Ag$_{2}$CdSiTe$_{4}$ (I-4)
functional: Boltzmann equation in r²SCAN+rVV10
share of the lattice thermal conductivity that is tunnelling between modes at 300 K by the Boltzmann equation in r2SCAN: 13.69 %
ratio of the best direction's lattice thermal conductivity to the worst's at 300 K by the Boltzmann equation in r2SCAN: 1.10
lattice thermal conductivity in its worst direction at 300 K by the Boltzmann equation in r2SCAN: 0.70 W/(m K)
mean width of the phonons, as a share of their frequency, at 300 K by the Boltzmann equation in r2SCAN: 5.36 %
mean lattice thermal conductivity in r2SCAN with dispersion forces at 300 K: 0.74 W/(m K)

BaLa4Si3O13 (P-3)
functional: Boltzmann equation in r²SCAN
share of the lattice thermal conductivity that is tunnelling between modes at 300 K by the Boltzmann equation in r2SCAN: 28.31 %
ratio of the best direction's lattice thermal conductivity to the worst's at 300 K by the Boltzmann equation in r2SCAN: 1.11
lattice thermal conductivity in its worst direction at 300 K by the Boltzmann equation in r2SCAN: 1.61 W/(m K)
mean width of the phonons, as a share of their frequency, in r2SCAN at 300 K: 3.3 %
mean lattice thermal conductivity in r2SCAN at 300 K: 1.67 W/(m K)